Computed values

amorphous gallium zinc oxide with an atomic Ga:Zn ratio of 1:1, Ga atom (bonded to 4 O; 3.17 Å from the defect) at an O vacancy (charge +2; the missing O was bonded to 1 Ga and 2 Zn; nearest metals Ga at 1.8 Å, Zn at 2.1 Å, Zn at 2.2 Å, Ga at 3.2 Å and Zn at 3.5 Å) by r2SCAN (remark: such values missed their lab check; a learned potential made the glass) -> ⁷¹Ga quadrupole coupling constant (C_Q) 31.1 MHz, quadrupolar asymmetry parameter η_Q 0.57
a-InGaZnO4 (low density, 5.53 g/cc), Ga atom (bonded to 4 O; 3.37 Å from the defect) at an O vacancy (charge 0; the missing O was bonded to 1 In, 2 Ga and 1 Zn; nearest metals Ga at 1.7 Å, Zn at 1.8 Å, In at 2.4 Å, Ga at 2.5 Å and Ga at 3.4 Å) by r2SCAN (remark: such values missed their lab check; a learned potential made the glass; the sign means little, as η is near 1) -> ⁷¹Ga quadrupole coupling constant (C_Q) -9.4 MHz, quadrupolar asymmetry parameter η_Q 0.99
am-Ga2O3, Ga atom (bonded to 6 O; 3.57 Å from the defect) at interstitial H (charge -1; as a hydroxyl; nearest metals Ga at 2.5 Å, Ga at 2.5 Å, Ga at 2.6 Å, Ga at 2.7 Å and Ga at 2.7 Å) by LAK on r²SCAN geometries (remark: such values missed their lab check; a learned potential made the glass; metals trap two of the electrons, and in HSE06 such forms are almost never as stable as charge +1; includes a lasting rearrangement of the glass) -> ⁷¹Ga quadrupole coupling constant (C_Q) -7.4 MHz
amorphous In-Ga-Zn-O (In:Ga:Zn = 1:1:2), Ga atom (bonded to 4 O; 2.42 Å from the defect) at interstitial H (charge -1; as H on metal; nearest metals Ga at 1.6 Å, Ga at 2.4 Å, In at 2.4 Å, Zn at 2.5 Å and Zn at 3.2 Å) by HSE06 on r²SCAN geometries (remark: such values missed their lab check; a learned potential made the glass; usually not the lowest form at this charge) -> ⁷¹Ga quadrupole coupling constant (C_Q) -15.4 MHz
amorphous indium gallium oxide with an atomic In:Ga ratio of 1:1, Ga atom (bonded to 4 O at 1.85 to 1.90 Å), quenched structure 1, no defects by r2SCAN (remark: such values missed their lab check; a learned potential made the glass) -> ⁷¹Ga quadrupole coupling constant (C_Q) -15.3 MHz, quadrupolar asymmetry parameter η_Q 0.34
amorphous indium gallium oxide with an atomic In:Ga ratio of 2:1, Ga atom (bonded to 4 O; 3.95 Å from the defect) at an O vacancy (charge 0; the missing O was bonded to 3 In and 1 Ga; nearest metals In at 1.7 Å, In at 2.0 Å, Ga at 2.2 Å, In at 2.7 Å and Ga at 3.3 Å) by LAK on r²SCAN geometries (remark: such values missed their lab check; a learned potential made the glass; includes a lasting rearrangement of the glass) -> ⁷¹Ga quadrupole coupling constant (C_Q) -14.1 MHz
amorphous In-Ga-Zn oxide (In:Ga:Zn = 1:3:2), Ga atom (bonded to 5 O at 1.86 to 2.11 Å), defect-free, quenched sample 3 by HSE06 on r²SCAN geometries (remark: such values missed their lab check; a learned potential made the glass; the sign means little, as η is near 1) -> ⁷¹Ga quadrupole coupling constant (C_Q) -11.6 MHz
amorphous In-Ga-Zn-O (In:Ga:Zn = 4:2:3), Ga atom (with a share of the trapped electrons; neighbours O at 1.87, 1.94, 1.97 and 2.32 Å; nearest metal In at 2.78 Å; 1.45 Å from the defect) at an O vacancy (charge 0; the missing O was bonded to 2 In and 1 Ga; nearest metals Ga at 1.4 Å, In at 1.8 Å, In at 2.3 Å, Zn at 2.7 Å and Zn at 3.4 Å) by HSE06 on r²SCAN geometries (remark: such values missed their lab check; a learned potential made the glass; the sign means little, as η is near 1) -> ⁷¹Ga quadrupole coupling constant (C_Q) -12.8 MHz, quadrupolar asymmetry parameter η_Q 0.82
amorphous indium gallium oxide with an atomic In:Ga ratio of 1:5, Ga atom (bonded to 4 O; 3.45 Å from the defect) at interstitial H (charge -1; as H on metal; nearest metals Ga at 1.6 Å, In at 2.5 Å, Ga at 3.0 Å, Ga at 3.2 Å and Ga at 3.5 Å) by r2SCAN (remark: such values missed their lab check; a learned potential made the glass; usually not the lowest form at this charge) -> ⁷¹Ga quadrupole coupling constant (C_Q) -12.5 MHz, quadrupolar asymmetry parameter η_Q 0.76
amorphous In-Ga-Zn-O (In:Ga:Zn = 3:2:1), Ga atom (bonded to 4 O; 3.85 Å from the defect) at an O vacancy (charge 0; the missing O was bonded to 2 In and 2 Ga; nearest metals In at 1.9 Å, Ga at 2.2 Å, In at 2.3 Å, Ga at 2.4 Å and In at 2.9 Å) by HSE06 on r²SCAN geometries (remark: such values missed their lab check; a learned potential made the glass; the sign means little, as η is near 1) -> ⁷¹Ga quadrupole coupling constant (C_Q) -15.9 MHz
amorphous In-Ga-Zn-O (In:Ga:Zn = 2:1:3), Ga atom (bonded to 4 O; 3.44 Å from the defect) at an O vacancy (charge +2; the missing O was bonded to 1 In, 1 Ga and 2 Zn; nearest metals Zn at 2.1 Å, Zn at 2.2 Å, In at 2.4 Å, Ga at 2.5 Å and In at 3.0 Å) by HSE06 on r²SCAN geometries (remark: such values missed their lab check; a learned potential made the glass) -> ⁷¹Ga quadrupole coupling constant (C_Q) 25.2 MHz
amorphous In-Ga-Zn-O (In:Ga:Zn = 3:1:2), Ga atom (bonded to 4 O; 3.79 Å from the defect) at interstitial H (charge -1; as H on metal; nearest metals Zn at 1.7 Å, Zn at 1.7 Å, In at 3.0 Å, In at 3.2 Å and Ga at 3.3 Å) by LAK on r²SCAN geometries (remark: such values missed their lab check; a learned potential made the glass; the structure isn't a minimum in HSE06; usually not the lowest form at this charge; includes a lasting rearrangement of the glass) -> ⁷¹Ga quadrupole coupling constant (C_Q) -13.3 MHz
amorphous In-Ga-Zn-O (In:Ga:Zn = 3:1:1), Ga atom (bonded to 4 O; 3.14 Å from the defect) at interstitial H (charge -1; as H on metal; nearest metals In at 1.8 Å, Ga at 1.8 Å, In at 3.1 Å, Ga at 3.1 Å and In at 3.4 Å) by r2SCAN (remark: such values missed their lab check; a learned potential made the glass; usually not the lowest form at this charge; the sign means little, as η is near 1) -> ⁷¹Ga quadrupole coupling constant (C_Q) -8.9 MHz, quadrupolar asymmetry parameter η_Q 0.91
amorphous In-Ga-Zn oxide (In:Ga:Zn = 2:1:1), Ga atom (bonded to 4 O at 1.80 to 1.91 Å) (the higher in coupling of 2 such), defect-free, quenched sample 1 by LAK on r²SCAN geometries (remark: such values missed their lab check; a learned potential made the glass) -> ⁷¹Ga quadrupole coupling constant (C_Q) 19.1 MHz
amorphous gallium zinc oxide with an atomic Ga:Zn ratio of 2:1, Ga atom (bonded to 4 O and 1 H; to 4 O without the defect; 1.87 Å from the defect) at an O vacancy holding two H (charge 0; as two H on metals; the missing O was bonded to 3 Ga; nearest metals Ga at 1.6 Å, Ga at 2.2 Å, Ga at 3.1 Å, Zn at 3.2 Å and Ga at 3.3 Å) by r2SCAN (remark: such values missed their lab check; a learned potential made the glass; the sign means little, as η is near 1) -> ⁷¹Ga quadrupole coupling constant (C_Q) -26.4 MHz, quadrupolar asymmetry parameter η_Q 0.92
amorphous In-Ga-Zn-O (In:Ga:Zn = 5:1:3), Ga atom (bonded to 4 O; 2.76 Å from the defect) at interstitial H (charge +1; as a hydroxyl; nearest metals Zn at 2.4 Å, In at 2.7 Å, Ga at 2.8 Å, In at 2.8 Å and Zn at 3.0 Å) by LAK on r²SCAN geometries (remark: such values missed their lab check; a learned potential made the glass) -> ⁷¹Ga quadrupole coupling constant (C_Q) 12.2 MHz
amorphous In-Ga-Zn oxide (In:Ga:Zn = 2:3:1), Ga atom (bonded to 4 O; 3.55 Å from the defect) at an O vacancy (charge 0; the missing O was bonded to 1 In and 2 Ga; nearest metals Ga at 1.5 Å, Ga at 1.5 Å, In at 2.3 Å, Ga at 2.7 Å and Ga at 3.5 Å) by r2SCAN (remark: such values missed their lab check; a learned potential made the glass) -> ⁷¹Ga quadrupole coupling constant (C_Q) -23.1 MHz, quadrupolar asymmetry parameter η_Q 0.79
amorphous gallium zinc oxide with an atomic Ga:Zn ratio of 5:1, Ga atom (bonded to 4 O; 2.90 Å from the defect) at an O vacancy holding two H (charge 0; as two H on metals; the missing O was bonded to 2 Ga and 2 Zn; nearest metals Zn at 1.8 Å, Ga at 2.0 Å, Ga at 2.1 Å, Zn at 2.3 Å and Ga at 3.3 Å) by r2SCAN (remark: such values missed their lab check; a learned potential made the glass) -> ⁷¹Ga quadrupole coupling constant (C_Q) 11.7 MHz, quadrupolar asymmetry parameter η_Q 0.46
amorphous indium gallium oxide with an atomic In:Ga ratio of 1:2, Ga atom (with a share of the trapped electrons; neighbours O at 1.90, 1.92 and 1.94 Å; nearest metal Ga at 2.42 Å; 1.83 Å from the defect) at an O vacancy (charge 0; the missing O was bonded to 4 Ga; nearest metals Ga at 1.8 Å, Ga at 2.1 Å, Ga at 2.3 Å, Ga at 2.3 Å and Ga at 3.2 Å) by HSE06 on r²SCAN geometries (remark: such values missed their lab check; a learned potential made the glass) -> ⁷¹Ga quadrupole coupling constant (C_Q) -28.0 MHz, quadrupolar asymmetry parameter η_Q 0.24
amorphous In-Ga-Zn-O (In:Ga:Zn = 2:2:1), Ga atom (bonded to 4 O at 1.83 to 1.88 Å), quenched structure 6, no defects by r2SCAN (remark: such values missed their lab check; a learned potential made the glass) -> ⁷¹Ga quadrupole coupling constant (C_Q) -12.8 MHz, quadrupolar asymmetry parameter η_Q 0.50
amorphous indium gallium oxide with an atomic In:Ga ratio of 3:1, Ga atom (bonded to 5 O; 3.76 Å from the defect) at interstitial H (charge +1; as a hydroxyl; nearest metals In at 2.8 Å, Ga at 2.9 Å, In at 2.9 Å, In at 3.1 Å and In at 3.1 Å) by LAK on r²SCAN geometries (remark: such values missed their lab check; a learned potential made the glass; includes a lasting rearrangement of the glass) -> ⁷¹Ga quadrupole coupling constant (C_Q) -12.2 MHz
amorphous In-Ga-Zn-O (In:Ga:Zn = 4:1:1), Ga atom (bonded to 5 O; 3.43 Å from the defect) at an O vacancy (charge +2; the missing O was bonded to 3 In and 1 Zn; nearest metals In at 2.4 Å, In at 2.4 Å, In at 2.5 Å, Zn at 2.5 Å and Zn at 3.2 Å) by HSE06 on r²SCAN geometries (remark: such values missed their lab check; a learned potential made the glass; the sign means little, as η is near 1) -> ⁷¹Ga quadrupole coupling constant (C_Q) -12.6 MHz